Calculated properties

1. amorphous MoO3 surface bearing 4.1 OH groups per square nanometer, a model of the native oxide on Mo metal, reaction O-H* + Ru(cymene)(chd) → O-Ru(cymene)(chd·H)* (Ru(cymene)(chd) = (1,3-cyclohexadiene)(p-cymene)ruthenium), 1.46 nm² cell: HSE06-D3(BJ)//r2SCAN+rVV10 (remark: not checked against measurements; one patch of a glass that a learned potential made) reaction energy to the adsorbed products relative to the separated reactants (annealed surface) -1.25 eV
2. bare Rh(111), reaction MoOCl4 → MoOCl3* + Cl*, 0.99 nm² cell: RPBE//r2SCAN+rVV10 (remark: not checked against measurements; its electronic state is in doubt; r2SCAN+rVV10's magnetism here may be an artefact) adsorbed-product state energy with respect to the isolated reactants -1.63 eV
3. disordered RuO2 layer on Ru(0001), with 3.8 OH per nm² (a model of ruthenium's native oxide), reaction O-H* + CoCp2 → O-Co(C5H5)* + CpH (CoCp2 = bis(cyclopentadienyl)cobalt), 1.57 nm² cell: rev-vdW-DF2//r2SCAN+rVV10 (remark: not checked against measurements; its electronic state is in doubt; one patch of a glass that a learned potential made) adsorbed-product state energy with respect to the isolated reactants -0.37 eV, net reaction energy with reactants and products at infinite separation 0.99 eV, reaction energy from the separated reactants to the separated products, with the surface annealed -0.04 eV, byproduct desorption energy, E_des 1.35 eV
4. amorphous HfO2 with 6.7×10¹⁴ OH/cm², reaction [C6H4N3]* + Hf(NMe2)4 → NMe2* + [C6H4N3]Hf(NMe2)3* (Hf(NMe2)4 = tetrakis(dimethylamido)hafnium) at a full inhibitor layer of benzotriazole (bound by benzotriazole + OH* → C6H4N3* + H2O; 4.2 per nm²), less one molecule per cell,, 1.19 nm² cell: optB88-vdW//r2SCAN+rVV10 (remark: not checked against measurements; in the adsorbed product the ligand only bridges to the surface; one patch of a glass that a learned potential made) adsorbed-product state energy with respect to the isolated reactants -1.27 eV
5. amorphous SiO2 with 4.1×10¹⁴ OH/cm², reaction O-H* + Ir(MeCp)(chd) → O-Ir(chd)* + MeCpH (Ir(MeCp)(chd) = (1,3-cyclohexadiene)(methylcyclopentadienyl)iridium), 1.45 nm² cell: ωB97M-V//r2SCAN+rVV10 (remark: not checked against measurements; one patch of a glass that a learned potential made; the slab has a lower form) adsorbed-product state energy with respect to the isolated reactants -0.26 eV, net reaction energy with reactants and products at infinite separation 1.18 eV, byproduct desorption energy, E_des 1.44 eV
6. clean Cu(111), reaction Ir(MeCp)(chd) → C12H14Ir* + H* (by C-H scission; Ir(MeCp)(chd) = (1,3-cyclohexadiene)(methylcyclopentadienyl)iridium), 0.88 nm² cell: optB88-vdW//r2SCAN+rVV10 (remark: not checked against measurements) reaction energy to the adsorbed products relative to the separated reactants (annealed surface) -0.42 eV
7. clean CoSi2(111) terminated by a Si-Co-Si trilayer, reaction [C6H5N]H* + HfCl4 → [C6H5N]HfCl3* + HCl at a full inhibitor layer of aniline (bound by aniline → C6H6N* + H*; 3.6 per nm²), 1.10 nm² cell: rev-vdW-DF2//r2SCAN+rVV10 (remark: not checked against measurements; other bonds change too) net reaction energy with reactants and products at infinite separation 0.68 eV
8. NH2/NH-terminated amorphous Si3N4 (4.3 NH2/nm², 4.3 NH/nm²), reaction [C2H5S2]* + Ru(tmm)(CO)3 → [C2H5S2]Ru(tmm)(CO)2* + CO (Ru(tmm)(CO)3 = tricarbonyl(trimethylenemethane)ruthenium) at a full inhibitor layer of 1,2-ethanedithiol (bound by ethanedithiol + NH2* → C2H5S2* + NH3; 3.4 per nm²), less one molecule per cell,, 1.16 nm² cell: HSE06-D3(BJ)//r2SCAN+rVV10 (remark: not checked against measurements; its edge-sharing tetrahedra may be unusually reactive; one patch of a glass that a learned potential made; the reference layer relaxed to a lower form; the slab has a lower form) adsorbed-product state energy with respect to the isolated reactants 0.20 eV, net reaction energy with reactants and products at infinite separation 0.36 eV
9. clean Pt(111), reaction Ru(tmm)(CO)3 → Ru(tmm)(CO)2* + CO* (Ru(tmm)(CO)3 = tricarbonyl(trimethylenemethane)ruthenium) at a full inhibitor layer of 3-hexyne (bound by hexyne → C6H9* + ½ H2; 3.0 per nm²), 1.67 nm² cell: rev-vdW-DF2//r2SCAN+rVV10 (remark: not checked against measurements; a surface atom is drawn up, over an unknown barrier; the inhibitors move aside, over an unknown barrier) adsorbed-product state energy with respect to the isolated reactants 1.41 eV
10. clean Ru(0001), reaction C4H10N* + H2 → BuNH2 + H* at a full inhibitor layer of butylamine (bound by BuNH2 → C4H10N* + ½ H2; 2.5 per nm²), 1.57 nm² cell: optB88-vdW//r2SCAN+rVV10 (remark: r2SCAN+rVV10 missed its lab check on layers' densities and losses) adsorbed-product state energy with respect to the isolated reactants -1.08 eV, net reaction energy with reactants and products at infinite separation 0.37 eV, byproduct desorption energy, E_des 1.45 eV
11. amorphous WO3 with 4.1 OH per nm² (a model of tungsten's native oxide), reaction O-[C5H13O2Si]* + MoCl5 → O-MoCl4* + [C5H13O2Si]Cl at a full inhibitor layer of trimethoxy(propyl)silane (bound by Si(nPr)(OMe)3 + H* → SiC5H13O2* + CH4O; 2.0 per nm²), less one molecule per cell,, 1.46 nm² cell: r2SCAN+rVV10 (remark: not checked against measurements; one patch of a glass that a learned potential made) adsorbed-product state energy with respect to the isolated reactants -0.35 eV
12. wurtzite-phase ZnO(0001) hydroxylated to a coverage of 5.6 bridge-bonded OH per nm², reaction MoF6 → MoF5* + F*, 1.08 nm² cell: r2SCAN+rVV10 (remark: not checked against measurements; other bonds change too; the polar slab has an unscreened field) adsorbed-product state energy with respect to the isolated reactants -3.52 eV
13. hydroxylated rutile SnO2(110), with 4.7 terminal OH and 4.7 bridging OH per nm², reaction O-H* + Ru(EtCp)2 → O-Ru(EtCp)* + EtCpH (Ru(EtCp)2 = bis(ethylcyclopentadienyl)ruthenium) at a full inhibitor layer of (dimethylamino)trimethylsilane (bound by SiMe3(NMe2) + H* → SiC3H9* + C2H7N; 2.3 per nm²), less one molecule per cell,, 1.29 nm² cell: r2SCAN+rVV10 (remark: not checked against measurements; sensitive to the slab's thickness) adsorbed-product state energy with respect to the isolated reactants 0.55 eV, net reaction energy with reactants and products at infinite separation 2.13 eV
14. pristine cubic TaN(100), distorted, reaction MoO2Br2 → MoOBr2* + O*, 1.54 nm² cell: rev-vdW-DF2//r2SCAN+rVV10 (remark: not checked against measurements; a structure isn't fully relaxed; its electronic state is in doubt; other bonds change too; the ideal slab's distortion is peculiar to this cell; the product is barely a minimum) adsorbed-product state energy with respect to the isolated reactants -4.68 eV
15. amorphous Al2O3 with 7.2×10¹⁴ OH/cm², reaction [C6H5N]H* + ZnEt2 → [C6H5N]ZnEt* + C2H6 (ZnEt2 = diethylzinc) at a full inhibitor layer of aniline (bound by aniline + OH* → C6H6N* + H2O; 4.5 per nm²), less one molecule per cell,, 1.11 nm² cell: ωB97M-V//r2SCAN+rVV10 (remark: not checked against measurements; one patch of a glass that a learned potential made; the slab has a lower form) adsorbed-product state energy with respect to the isolated reactants -1.10 eV
16. amorphous InGaZnO4 with 6.9×10¹⁴ OH/cm², reaction [C6H5N]H* + Ru(EtCp)2 → [C6H5N]Ru(EtCp)* + EtCpH (Ru(EtCp)2 = bis(ethylcyclopentadienyl)ruthenium) at a full inhibitor layer of aniline (bound by aniline + OH* → C6H6N* + H2O; 4.3 per nm²), less one molecule per cell,, 1.16 nm² cell: HSE06-D3(BJ)//r2SCAN+rVV10 (remark: not checked against measurements; one patch of a glass that a learned potential made; the slab has a lower form) adsorbed-product state energy with respect to the isolated reactants 2.73 eV, net reaction energy with reactants and products at infinite separation 2.76 eV
17. clean W(110), reaction HfCpCl3 → Hf(C5H5)Cl2* + Cl* (HfCpCl3 = trichloro(cyclopentadienyl)hafnium) at a full inhibitor layer of aniline (bound by aniline → C6H6N* + ½ H2; 2.7 per nm²), 1.48 nm² cell: r2SCAN+rVV10 (remark: not checked against measurements) adsorbed-product state energy with respect to the isolated reactants -0.98 eV
18. clean TiN (100) facet, reaction [C4H10N]* + Mo(CO)6 → [C4H10N]Mo(CO)5* + CO at a full inhibitor layer of butylamine (bound by BuNH2 → C4H10N* + ½ H2; 5.6 per nm²), less one molecule per cell,, 1.78 nm² cell: optB88-vdW//r2SCAN+rVV10 (remark: not checked against measurements) adsorbed-product state energy with respect to the isolated reactants 0.33 eV, net reaction energy with reactants and products at infinite separation 0.50 eV
19. m-ZrO2(-111) hydroxylated with 4.5 bridging OH nm⁻², reaction [C2H5O]* + Ru(tmm)(CO)3 → [C2H5O]Ru(tmm)(CO)2* + CO (Ru(tmm)(CO)3 = tricarbonyl(trimethylenemethane)ruthenium) at a full inhibitor layer of ethanol (bound by EtOH + OH* → C2H5O* + H2O; 4.5 per nm²), 1.33 nm² cell: ωB97M-V//r2SCAN+rVV10 (remark: not checked against measurements) adsorbed-product state energy with respect to the isolated reactants 1.01 eV, net reaction energy with reactants and products at infinite separation 1.02 eV
20. native oxide of Co metal (wurtzite CoO(0001) model, 5.7 bridging OH groups per nm²), reaction [C6H5N]H* + MoO2Cl2 → [C6H5N]MoOCl2(OH)* at a full inhibitor layer of aniline (bound by aniline + OH* → C6H6N* + H2O; 3.6 per nm²), 1.40 nm² cell: HSE06-D3(BJ)//r2SCAN+rVV10 (remark: not checked against measurements; other bonds change too) adsorbed-product state energy with respect to the isolated reactants -1.61 eV
21. Si(100)-(2×1) surface with one OH and one H per dimer and all OH groups aligned on one side of the row, reaction O-H* + HfCp(NMe2)3 → O-Hf(C5H5)(NMe2)2* + HNMe2 (HfCp(NMe2)3 = (cyclopentadienyl)tris(dimethylamido)hafnium), 1.18 nm² cell: ωB97M-V//r2SCAN+rVV10 (remark: not checked against measurements) adsorbed-product state energy with respect to the isolated reactants -2.00 eV, net reaction energy with reactants and products at infinite separation -1.38 eV, reaction energy from the separated reactants to the separated products, with the surface annealed -1.64 eV, byproduct desorption energy, E_des 0.62 eV
22. clean Co(0001), reaction CoCp(CO)2 → C7H4CoO2* + H* (by C-H scission; CoCp(CO)2 = dicarbonyl(cyclopentadienyl)cobalt), 0.84 nm² cell: RPBE//r2SCAN+rVV10 (remark: not checked against measurements; other bonds change too) reaction energy to the adsorbed products relative to the separated reactants (annealed surface) 0.33 eV
23. Mo(110)-(2×1)-O (0.5 ML, threefold hollow sites), reaction HfCl4 → HfCl3* + Cl* at a full inhibitor layer of (dimethylamino)trimethylsilane (bound by SiMe3(NMe2) → SiC3H9* + C2H6N*; 1.1 per nm²), 1.82 nm² cell: r2SCAN+rVV10 (remark: not checked against measurements) adsorbed-product state energy with respect to the isolated reactants -1.65 eV
24. AlN(0001) surface terminated by NH2 on three quarters of the top Al and by NH3 on the remaining quarter, reaction N-H* + MoO2Br2 → N-MoO2Br* + HBr, 1.00 nm² cell: r2SCAN+rVV10 (remark: not checked against measurements; the polar slab has an unscreened field) reaction energy from the separated reactants to the separated products, with the surface annealed -0.23 eV
25. clean NiAl (110) facet, reaction MoO2Cl2 → MoOCl2* + O* at a full inhibitor layer of butanethiol (bound by BuSH → C4H9S* + ½ H2; 6.5 per nm²), 0.92 nm² cell: optB88-vdW//r2SCAN+rVV10 (remark: not checked against measurements; includes a rearrangement of the surface; the inhibitors move aside, over an unknown barrier) adsorbed-product state energy with respect to the isolated reactants -0.35 eV
26. germanium (100) surface, 2×1 dimer reconstruction, with one hydrogen atom on each dimer atom, reaction Ge-H* + SiCl4 → Ge-Cl* + SiHCl3, 1.28 nm² cell: r2SCAN+rVV10 (remark: not checked against measurements) adsorbed-product state energy with respect to the isolated reactants -0.19 eV, net reaction energy with reactants and products at infinite separation 0.08 eV, byproduct desorption energy, E_des 0.27 eV
27. bare TiC(100), reaction Ru(EtCp)2 → Ru(EtCp)* + EtCp* (Ru(EtCp)2 = bis(ethylcyclopentadienyl)ruthenium), 1.21 nm² cell: optB88-vdW//r2SCAN+rVV10 (remark: not checked against measurements) reaction energy to the adsorbed products relative to the separated reactants (annealed surface) -0.90 eV